| Formula | Space group | System | Theory | Formation energy [eV/atom] |
|---|---|---|---|---|
| ScHf₂N | C2/m | - | DFT (r2SCAN) | -1.09 |
| TiRu₂O₆ | C2/m | spin-restricted | DFT (r2SCAN) | -1.78 |
| Ag₂InAs | Pmm2 | - | r2SCAN+rVV10 | -0.15 |
| Sc₂Ag₃Sb₃ | Amm2 | - | r2SCAN+rVV10 | -0.54 |
| Ba2SrAl2N4 | P-1 | - | DFT (r2SCAN) | -1.14 |
| Cs₂Ag₂BeAs₂ | C2/m | - | DFT (r2SCAN) | -0.36 |
| Sr₅Sn₂Ge | Fmmm | - | DFT (r2SCAN) | -0.74 |
| SrCoO2F | P21/m | - | r2SCAN+U | -2.52 |
| LaTiCuSi | Pmmm | no spin | DFT (r2SCAN) | -0.51 |
| ZnSc₂S₄ | P4/mmm | - | DFT (r2SCAN) | -1.54 |
| CoTeO4 | P21/c | - | r2SCAN+U | -1.26 |
| Ca4SiO2 | P2/m | - | DFT (r2SCAN) | -2.04 |
| CuMnSbO₄F₂ | Pna2₁ | - | r2SCAN+U | -1.80 |
| SbAsTe2Se | C2/m | - | r2SCAN+rVV10 | -0.11 |
| ZrCo₃Ge₃ | Fmm2 | spin-restricted | DFT (r2SCAN) | -0.26 |
| KP₃I₄ | P-1 | - | r2SCAN+rVV10 | -0.41 |
| LiSn₂As₂ | R-3m | - | rev-vdW-DF2 | -0.23 |
| WMo₂N₆ | Cmcm | - | r2SCAN+rVV10 | -0.47 |
| Ca₅Zr₃Ge₆SiTeO₂₈ | Pm | - | DFT (r2SCAN) | -2.63 |
| TaNb₃C₄ | Cmmm | - | DFT (r2SCAN) | -0.65 |
| SrAgAuGe | Pmm2 | - | DFT (r2SCAN) | -0.55 |
| CaNb₆Ga | Cmcm | - | DFT (r2SCAN) | -0.10 |
| Mg₄Mn₃Ga₃ | Im-3 | - | DFT (r2SCAN) | -0.08 |
| AsF | P2₁ | - | r2SCAN+rVV10 | -1.52 |